With HSE06, we obtain for MgSrGe2O6 (R3) a theoretical VBM–CBM gap of 5.06 eV.
With r2SCAN, we obtain for ThAu2Pb (Fm-3m) a mean atomic volume of 23.8 A^3/atom.